compound	system	method	remark	result
P-for-Si substitution at an undercoordinated Si site (three Si–N back bonds, one dangling bond) near the interface in SiO2-capped Si3N4	6.8 Å deep in a-Si3N4, measured from interface 1	HSE06	one site in one model	net spin polarization N↑ − N↓ in charge state -2 0.00 μB; distance from the P atom to its nearest bonded neighbor, N, in the -2 charge state 1.767 Å; atomic charge of P in the intrinsic atomic orbital basis, charge state -2 0.33 e
amorphous In-Ga-Zn oxide (In:Ga:Zn = 1:3:2)	O atom (bonded to 2 Ga and 1 Zn at 1.84 to 1.95 Å), defect-free, quenched sample 1	r2SCAN	such values missed their lab check; a learned potential made the glass	oxygen-17 quadrupolar coupling C_Q -2.69 MHz; quadrupolar asymmetry parameter η_Q 0.55
Ru(0001), with a full layer of H in fcc hollows	O atom (bonded to Ru; one of 2 alike) of intact adsorbed RuO4, coverage 0.99 per nm²	PBEsol ΔSCF on r2SCAN+rVV10 geometries	not checked against measurements; at best metastable, as a reacted form is lower; a charge-transfer final state, so the main line may lie higher	ΔE_B(O 1s) relative to Ru-bonded O in RuO4 gas with the surface's pre-adsorption work function added -4.89 eV
gas-phase dissociative electron attachment e⁻ + Si(NMe2)(OH) → Si(OH)⁻ + NMe2	-	r2SCAN-D4//ωB97X-D3(BJ)	not checked against measurements	thermochemical threshold at 0 K 3.20 eV